{"formula": "the aqueous oxidation of the Si-Si bond of SiH(OH)2-SiH3 (a cluster model of silicon) by H2O2 with HF", "case": "3 further explicit waters, etchant at 1 mol/L, its parts already together, multistep oxidation", "xc": "PBE0-D3(BJ)/SMD//B3LYP-D4", "remark": "this method missed its lab check; the change with temperature is unreliable", "log10 of the Eyring rate per bond in s⁻¹ (80 °C, 1 mol/L of preassociated etchant)": 0.4}
{"formula": "Ge-O bond scission in GeF3-OSi(OH)3 (Ge silicate cluster model) by H2O2 in water without O-O bond cleavage", "case": "3 further explicit waters, etchant at 1 mol/L, associative path", "xc": "r²SCAN-D4/SMD//B3LYP-D4", "remark": "this method missed its lab check; the change with temperature is unreliable; counts from a minimum that may not be reached", "log10 of the Eyring rate per bond in s⁻¹ (80 °C, 1 mol/L of etchant)": 6.8}
{"formula": "the aqueous cleavage of the Si-Si bond of SiF3-SiH2BH3⁻ (a cluster model of boron-doped silicon) by F⁻", "case": "3 further explicit waters, etchant at 1 mol/L, associative path", "xc": "LC-ωPBE-D3(BJ)/SMD//B3LYP-D4", "remark": "this method missed its lab check; the change with temperature is unreliable; continuum solvation is poor at so high a charge; a lower path may exist", "log10 of the Eyring rate per bond in s⁻¹ (80 °C, 1 mol/L of etchant)": -9.6}
{"formula": "Al–P bond cleavage in AlCl2(H2O)-PH2 (a cluster model of AlP) by HCl in aqueous solution", "case": "3 further explicit waters, etchant at 1 mol/L, its parts already together, a path on which the metal first binds the new group", "xc": "PBE0-D3(BJ)/SMD//B3LYP-D4", "remark": "this method missed its lab check; the change with temperature is unreliable; the metal has fewer neighbors than in many solids, so may react far more easily than its film; the metal may hold too few waters; ωB97M-V's barriers on metals are below measured ones", "log10 of the Eyring rate per bond in s⁻¹ (80 °C, 1 mol/L of preassociated etchant)": 5.2}
{"formula": "the aqueous cleavage of the Si-N bond of Si(OH)3-N(CH3)SiH3 (a cluster model of SiCN) by water", "case": "3 further explicit waters, in pure water, associative path", "xc": "r²SCAN-D4/SMD//B3LYP-D4", "remark": "this method missed its lab check; the change with temperature is unreliable; ωB97M-V's Si-N barriers are far below those from measured etch rates", "log10 of the Eyring rate per bond in s⁻¹ (80 °C, in pure water)": 1.2, "log10 of the Eyring rate per bond in s⁻¹ (160 °C, in pure water)": 1.8}
{"formula": "the aqueous cleavage of the Al-N bond of AlF2(H2O)-NHAl(OH)2(H2O) (a cluster model of AlN) by HF2⁻", "case": "3 further explicit waters, etchant at 1 mol/L, a path on which the metal first binds the new group", "xc": "r²SCAN-D4/SMD//B3LYP-D4", "remark": "this method missed its lab check; the change with temperature is unreliable; the metal has fewer neighbors than in many solids, so may react far more easily than its film; the metal may hold too few waters; ωB97M-V's barriers on metals are below measured ones; forms with a further bridge, which can be much lower, were left out", "log10 of the Eyring rate per bond in s⁻¹ (80 °C, 1 mol/L of etchant)": 7.8}
{"formula": "Si-C scission of SiF3-CH2F by OH⁻ in water, modelling a low-k film before or after plasma exposure", "case": "3 further explicit waters, etchant at 1 mol/L, associative path", "xc": "DLPNO-CCSD(T)/CBS//B3LYP-D4 plus ωB97M-V/SMD solvation", "remark": "this method missed its lab check; the change with temperature is unreliable", "log10 of the Eyring rate per bond in s⁻¹ (80 °C, 1 mol/L of etchant)": -8.8}
{"formula": "the aqueous oxidation of the Ge-H bond of GeH2(SiH3)-H (a cluster model of SiGe) by ClO⁻", "case": "3 further explicit waters, etchant at 1 mol/L, one-step oxidation", "xc": "ωB97M-V/C-PCM//B3LYP-D4", "remark": "this method missed its lab check; the change with temperature is unreliable; B3LYP-D4 and ωB97M-V disagree, so the saddle may be misplaced; only the oxidant's O transfer was searched, and its Cl transfer may be much faster; ωB97M-V's barriers for Ge and SiGe are far above those from measured etch rates", "log10 of the Eyring rate per bond in s⁻¹ (80 °C, 1 mol/L of etchant)": -8.4}
{"formula": "HF2⁻-mediated Y–O bond scission in the Y2O3 model cluster Y(OH)2(H2O)-OY(OH)2(H2O) in water", "case": "3 further explicit waters, etchant at 1 mol/L, a path on which the metal first binds the new group", "xc": "LC-ωPBE-D3(BJ)/SMD//B3LYP-D4", "remark": "this method missed its lab check; the change with temperature is unreliable; the metal has fewer neighbors than in many solids, so may react far more easily than its film; the metal may hold too few waters; ωB97M-V's barriers on metals are below measured ones; forms with a further bridge, which can be much lower, were left out", "log10 of the Eyring rate per bond in s⁻¹ (80 °C, 1 mol/L of etchant)": 7.5}
{"formula": "the aqueous cleavage of the Si-N bond of SiF3-N(SiH3)2 (a cluster model of silicon nitride) by acid hydrolysis with H3O⁺", "case": "4 further explicit waters, etchant at 1 mol/L, associative path", "xc": "r²SCAN-D4/SMD//B3LYP-D4", "remark": "this method missed its lab check; the change with temperature is unreliable; probably too high, as the hydronium must stay beside the bond; ωB97M-V's Si-N barriers are far below those from measured etch rates", "log10 of the Eyring rate per bond in s⁻¹ (80 °C, 1 mol/L of etchant)": 4.7, "log10 of the Eyring rate per bond in s⁻¹ (160 °C, 1 mol/L of etchant)": 4.4}
{"formula": "oxidation of SiH(SiH3)2-H at its Si-H bond by H2O2 with added HF in aqueous solution (cluster model of Si)", "case": "3 further explicit waters, etchant at 1 mol/L, its parts already together, one-step oxidation", "xc": "DLPNO-CCSD(T)/CBS//B3LYP-D4 plus ωB97M-V/SMD solvation", "remark": "this method missed its lab check; the change with temperature is unreliable", "log10 of the Eyring rate per bond in s⁻¹ (80 °C, 1 mol/L of preassociated etchant)": -10.1}
{"formula": "Si–Si bond cleavage in the silicon cluster model Si(OH)3-Si(OH)3 by HF in water", "case": "3 further explicit waters, etchant at 1 mol/L, associative path", "xc": "PBE0-D3(BJ)/SMD//B3LYP-D4", "remark": "this method missed its lab check; the change with temperature is unreliable", "log10 of the Eyring rate per bond in s⁻¹ (80 °C, 1 mol/L of etchant)": -1.2}
{"formula": "rupture of the Si–N linkage of Si(OH)2F-NHSiH3, a molecular model of silicon nitride, by HF together with HCl in aqueous medium", "case": "3 further explicit waters, etchant at 1 mol/L, its parts already together, associative path", "xc": "LC-ωPBE-D3(BJ)/SMD//B3LYP-D4", "remark": "this method missed its lab check; the change with temperature is unreliable; ωB97M-V's Si-N barriers are far below those from measured etch rates", "log10 of the Eyring rate per bond in s⁻¹ (80 °C, 1 mol/L of preassociated etchant)": 6.3}
{"formula": "Si-N cleavage by F⁻(aq) + NH4⁺(aq) in Si(NHSiH3)(OH)2-NHSiH3 (SiN cluster model)", "case": "3 further explicit waters, etchant at 1 mol/L, its parts already together, associative path", "xc": "r²SCAN-D4/SMD//B3LYP-D4", "remark": "this method missed its lab check; the change with temperature is unreliable; ωB97M-V's Si-N barriers are far below those from measured etch rates", "log10 of the Eyring rate per bond in s⁻¹ (80 °C, 1 mol/L of preassociated etchant)": 5.1}
{"formula": "Ge–Ge bond-breaking reaction of N(CH3)4⁺/OH⁻ with GeH(OH)2-GeH3, a cluster model for germanium, in water", "case": "3 further explicit waters, etchant at 1 mol/L, its parts already together, associative path", "xc": "r²SCAN-D4/SMD//B3LYP-D4", "remark": "this method missed its lab check; the change with temperature is unreliable; ωB97M-V's barriers for Ge and SiGe are far above those from measured etch rates", "log10 of the Eyring rate per bond in s⁻¹ (80 °C, 1 mol/L of preassociated etchant)": 3.0}
{"formula": "Si–O bond cleavage in Si(OH)3-OAl(OH)2(H2O) (aluminum silicate cluster model) by H3PO4 in aqueous solution", "case": "3 further explicit waters, etchant at 1 mol/L, associative path", "xc": "ωB97M-V/SMD//B3LYP-D4", "remark": "this method missed its lab check; the metal has fewer neighbors than in many solids, so may react far more easily than its film; the metal may hold too few waters; forms with a further bridge, which can be much lower, were left out", "log10 of the Eyring rate per bond in s⁻¹ (25 °C, 1 mol/L of etchant)": 1.9}